Simulation summary

hexagonal ZrRuSi (P-62m), r2SCAN-relaxed structure by r2SCAN + spin-orbit coupling + Boltzmann transport with a constant relaxation time (remark: the same calculation in r2SCAN missed its lab check on Hall coefficients for a constant mean free path; so anisotropic that a polycrystal's value can lie far from the mean) => ordinary weak-field Hall coefficient at 295 K (negative if electron-like) (field along a) -1.05 ×10⁻¹⁰ m³/C, ordinary weak-field Hall coefficient at 295 K (negative if electron-like) (field along c) -7.09 ×10⁻¹⁰ m³/C, ordinary weak-field Hall coefficient at 295 K (negative if electron-like) (averaged over directions) -3.06 ×10⁻¹⁰ m³/C
aqueous-phase ligand exchange equilibrium [Au(NH3)(H2O)3]³⁺ + NH3 ⇄ [Au(NH3)2(H2O)2]³⁺ + H2O by LC-ωPBE-D3(BJ)/SMD//B3LYP-D4 with no outer waters (remark: the same calculation in ωB97M-V/SMD missed its lab check; the method's mean absolute error on like measurements is 8.8 log units) => log10 of the binding constant at 25 °C 21.1
dissociation of adsorbed SiHF into adsorbed SiH and an adsorbed F atom on Si-terminated IrSi(011) (axes b < a < c) by RPBE//rev-vdW-DF2 => activation barrier from the adsorbed reactant 0.42 eV
slab model of the orthorhombic Pca21 ZrO2 (011) surface (free-standing, 8 cation layers), P along c, 2 F⁻ adsorbed on the P+ surface and 2 F substituting for O on the P− surface per 38 Å² by r2SCAN+rVV10 (remark: not checked against measurements; it may have no barrier to the lower form; only metastable) => mean bond length of F bound to 2 cations (at the polarization's positive face) 2.22 Å, mean Bader charge of F bound to 2 cations (at the polarization's positive face) -0.79 e, mean bond length of O bound to 3 cations (at the polarization's positive face) 2.12 Å, mean Bader charge of O bound to 3 cations (at the polarization's positive face) -1.29 e